{"compound": "CaHgO2", "space_group": "R-3m", "method": "PBEsol, with HSE06's band energies", "magnitude of the Seebeck coefficient at an electron concentration of 10¹⁸ cm⁻³ in that model [μV K⁻¹]": 540, "m*_DOS (electrons, HSE06 bands) [m_e]": 2.38}
{"compound": "AlSbO3", "space_group": "R3m", "method": "PBEsol, with HSE06's band energies", "magnitude of the Seebeck coefficient at an electron concentration of 10¹⁸ cm⁻³ in that model [μV K⁻¹]": 450, "m*_DOS (electrons, HSE06 bands) [m_e]": 0.95}